Computed values

CuGa₃O₅ [P6̄m2] by r2SCAN+U+rVV10 → total magnetic moment per atom 0.00 Bohr magnetons per atom
SrCaTeSe [Pmmn] by r2SCAN+rVV10 → modulus of elasticity in shear 29 GPa, elastic modulus (E) 71 GPa
Co₂GaAl [Fm3̄m], (110) surface plane by r²SCAN → surface energy per unit area 2.00 J/m2
BeWN₂ [P6₃mc] by TASK → theoretical TASK lowest direct band gap minus fundamental band gap 0.11 eV
TiV2WO10 [P21] by r2SCAN+U → formation enthalpy -2.50 eV atom⁻¹
AlAs2O6 [P63], neutral O vacancy by r²SCAN → vacancy-induced change in total magnetic moment 0.00 μB
CoBe₂Al₄ [Cmcm], (111) surface plane, slab: large by BEEF-vdW, on RPBE's structures → adsorption energy ΔE_Cl calculated with the BEEF-vdW functional -1.77 eV, BEEF-vdW adsorption energy of OH -1.68 eV, ΔE_Cl* − ΔE_OH* (BEEF-vdW) -0.09 eV
MgCd₇Te₈ [F4̄3m] by HSE → HSE06 hole complexity factor 1.9, HSE06 hole effective mass along the lightest direction 0.56 m0, largest eigenvalue of the HSE06 hole effective mass tensor 0.56 m0, smallest HSE06 direct gap between the top two valence bands near the band edge 0.00 eV, assured valence-band Fermi surface complexity factor N_v*K* from HSE06 1.9, assured hole density-of-states effective mass (HSE06) 0.86 m0